Simulation summary

compound	symmetry	system	theory	remark	result	measured
AlCuFe	P4/nmm, tetragonal	(100)-oriented surface, 5.8 Å thick film	SCAN+rVV10	-	density of states N(E) averaged over approximately E<sub>F</sub> ± 0.2 eV 0.398 states/eV per atom; spin polarization P close to the Fermi level -21.22 %; maximum local spin moment 2.988 Bohr magnetons	-
ZnPdRhMg	F-43m, cubic	In replacing Mg (In<sub>Mg</sub>), 1 of 8 replaced	DFT-HSE06	doubtful	density of states N(E) averaged over approximately E<sub>F</sub> ± 0.4 eV 0.177 states/eV per atom	-
Zr3Ir2PdAl3	P-62m	(10-10) surface, 18.5 Å film	DFT-r2SCAN	-	work function 3.9 eV	-
AuPt<sub>2</sub>Fe	P4/mmm, tetragonal	-	v2-sregTM	-	magnetic moment 0.9 μB per atom	-
SnHfGe2O7	C2	neutral F interstitial, 33-atom cell	DFT-r2SCAN	-	net magnetic moment of the simulation cell (spin only) 1 Bohr magnetons; maximum local spin moment 0.226 Bohr magnetons	-
Hf<sub>3</sub>Co<sub>2</sub>Ge<sub>4</sub>	C2/m, monoclinic	-	PET-OMat-S (machine-learned potential)	without LO-TO splitting	ω<sub>max</sub>(Γ) 306 cm-1	-
AlTiLaGe<sub>2</sub>	I-4m2, tetragonal	(100)-oriented surface, 8.1 Å thick film	DFT-PBEsol	-	density of states N(E) averaged over approximately E<sub>F</sub> ± 0.2 eV 0.818 states/eV per atom	-
Mo<sub>3</sub>Nb<sub>2</sub>Ta	Pmma, orthorhombic	(001)-oriented surface, 9.6 Å thick film	DFT-r2SCAN	-	surface energy 3.5 J/m2	-
SnBr<sub>2</sub>	P6<sub>3</sub>/m, hexagonal	-	HSE12s	-	calculated bandgap energy 3.3 eV	SnBr2 (Pnma): band gap = 3.4 eV
BiBa<sub>2</sub>KO<sub>5</sub>	Immm, orthorhombic	(010)-oriented surface, 12.9 Å thick film	vdW-DF2	doubtful: it includes the strain energy of another functional's geometry	surface energy 0.9 J/m2	-
RbAlPH	P63mc	Si substituting for P, 1 in 18	DFT (LDA)	-	net magnetic moment of the simulation cell (spin only) 1 Bohr magnetons; maximum local spin moment 0.763 Bohr magnetons	-
SnZn<sub>2</sub>GeP<sub>4</sub>	I-4, tetragonal	Cu replacing Zn (Cu<sub>Zn</sub>) (site 2 of 2), Cu doping level: 6.25%	DFT-HSE06	-	calculated maximum bandgap in the neighbourhood of the Fermi energy 1.731 eV; calculated HOMO-LUMO gap 0.000 eV	-
AlMoWTi	F-43m, cubic	-	PET-OMAD-S (machine-learned potential)	-	formation enthalpy -0.1 eV/atom	-
Zn<sub>2</sub>Pd<sub>9</sub>Hf	P4/mmm, tetragonal	-	DFT-PBEsol	-	density of states N(E) averaged over approximately E<sub>F</sub> ± 0.4 eV 0.804 states/eV per atom	-
Au<sub>6</sub>HfMg<sub>5</sub>	C2/m, monoclinic	(100)-oriented surface, 7.0 Å thick film	SG4	-	density of states N(E) averaged over approximately E<sub>F</sub> ± 0.2 eV 0.446 states/eV per atom	-
Ga<sub>5</sub>RuY	P4/mmm, tetragonal	neutral antisite Ru on the Y sublattice (Ru<sub>Y</sub>), 28-atom supercell	DFT-r2SCAN	-	density of states N(E) averaged over approximately E<sub>F</sub> ± 0.4 eV 0.448 states/eV per atom	-